| formula | symmetry | system | method | remark | result |
|---|---|---|---|---|---|
| (010) SnCsFBr2 surface | P2_1/m | thickness t = 10.9 Å | r2SCAN meta-GGA | - | electron affinity 2.49 eV |
| CaLa2ThN4 | I4/mmm | - | PET-OMat-S (machine-learned potential) | without LO-TO splitting | highest zone-center phonon 417 cm-1 |
| PtB | P-3m1 | (10-10) surface, 15.9 Å film | r2SCAN+SOC | - | calculated band gap 0.00 eV |
| PtSn2S6 | R-3 | two-dimensional structure, 1 layer thick | r2SCAN+rVV10 | doubtful: it includes the strain energy of another functional's geometry | formation energy -0.54 eV/atom |
| Cd4ZnSTe4 | Imm2 | - | HSE06 hybrid DFT | - | electron effective mass 0.12 m_e |
| Nb2TiN3 | P-6m2 | - | GGA-PBEsol | - | bulk modulus 315 GPa |
| (11-20) PtNi surface | P3m1 | thickness t = 4.0 Å | DFT-LDA | - | density of states within about 0.2 eV of the Fermi level 1.961 states/eV per atom; spin polarisation near the Fermi level -68.76 %; largest spin moment on one atom 0.945 μB |
| Al3CuNiPt | P3m1 | neutral vacant Al site (Va_Al) (next to 6 Al, 3 Cu, 2 Ni and 3 Pt), 36-atom supercell | r2SCAN+SOC | - | density of states within about 0.4 eV of the Fermi level 0.243 states/eV per atom |
| (100) U3O8 surface | Cmmm | thickness t = 6.9 Å | r2SCAN meta-GGA | - | ionization potential 5.58 eV |
| Al3ZnCa3Ge2 | P31m | As dopant on a Ge site (As_Ge), 1/6 substitution | DFT-LDA | doubtful: it includes the strain energy of another functional's geometry | substitution energy -0.63 eV |
| Pt14HfMg | P4/mmm | neutral interstitial B atom (B_i), 32-atom supercell, referenced to the pure elements | r2SCAN meta-GGA | - | formation energy -0.41 eV |
| Si8CGe7 | Pm | Ga substituting for Si (site 3 of 8), 1 in 16 | DFT-LDA | - | density of states within about 0.4 eV of the Fermi level 0.142 states/eV per atom |
| In6AlGaPtO8 | F-43m | - | HSE06 hybrid DFT | - | calculated band gap 1.77 eV |
| CoMn3Se4 | P-43m | - | MACE-MPA-0 (machine-learned potential) | not the ground state | volume 24.7 Å³/atom |
| (100) Zn4Pd2Y surface | P4_2/mnm | thickness t = 7.3 Å | DFT-LDA | - | work function 4.39 eV |
| PtSrH4 | Immm | - | HSEsol | - | calculated band gap 2.30 eV |
| Sc3GeS2 | P-3m1 | Co substituting for Ge, 1 in 4 | HSE06 hybrid DFT | - | substitution energy 2.74 eV |
| Cd4Pt | I4/m | - | r2SCAN meta-GGA | - | density of states within about 0.4 eV of the Fermi level 0.250 states/eV per atom |
| (100) Ga2Cu3Au6 surface | P-1 | thickness t = 9.1 Å | HSE06 hybrid DFT | - | work function 4.63 eV |
| BiAs3Se6 | P2_1/m | - | r2SCAN meta-GGA | - | electron effective mass 0.18 m_e |
| Mo4W3 | I4/mmm | neutral vacant Mo site (Va_Mo) (site 1 of 2), 35-atom supercell | GGA-PBEsol | - | density of states within about 0.4 eV of the Fermi level 0.572 states/eV per atom |
| (10-11) Ni6HfSi6 surface | P6/mmm | thickness t = 3.7 Å | r2SCAN meta-GGA | - | work function 4.97 eV |
| (001) GeTe2 surface | C2/c | thickness t = 11.5 Å | HSE12s | doubtful: this k-mesh is coarse for a metal | ionization potential 5.85 eV |
| GaV8C4 | P-1 | neutral vacant C site (Va_C) (site 1 of 2), 26-atom supercell, referenced to the pure elements | DFT-LDA | doubtful: it includes the strain energy of another functional's geometry | formation energy 2.79 eV |
| W3NbS5Te3 | P3m1 | neutral W-on-Te antisite (W_Te) (site 1 of 3), 36-atom supercell, referenced to the pure elements | MACE-MPA-0 (machine-learned potential) | doubtful: it includes the strain energy of another functional's geometry | formation energy 2.92 eV |
| SnCu3Pt4 | I4/mmm | - | GGA-PBEsol | - | bulk modulus 216 GPa |
| NiV | Pnma | Ti dopant on a vanadium site (Ti_V) (10-fold site), 1/16 substitution | HSE06 hybrid DFT | - | density of states within about 0.4 eV of the Fermi level 0.557 states/eV per atom |
| Ga3In2Sb5 | I-4m2 | neutral vacant In site (Va_In), 30-atom supercell | r2SCAN meta-GGA | - | calculated gap between filled and empty levels 0.000 eV |
| (110) GaCuZr surface | F-43m | thickness t = 12.5 Å | GGA-PBEsol | - | density of states within about 0.2 eV of the Fermi level 0.466 states/eV per atom |
| Ge3N4 | I4_1/amd | Co dopant on a Ge site (Co_Ge) (4-fold site), 1/12 substitution | vdW-DF2 | doubtful: the moment doesn't fit the electron count, so bands are partly filled on this k-mesh | calculated gap between filled and empty levels 0.000 eV |
| pyrite-type MgO2 | - | Al dopant on a Mg site (Al_Mg), 1/16 substitution | HSE06 hybrid DFT | - | net spin moment of the cell 1 μB; largest spin moment on one atom 0.067 μB |
| stannite-type InMn2CuSe4 | - | Ag dopant on a Mn site (Ag_Mn), 1/8 substitution | r2SCAN+rVV10 | - | net spin moment of the cell 4 μB; largest spin moment on one atom 4.348 μB |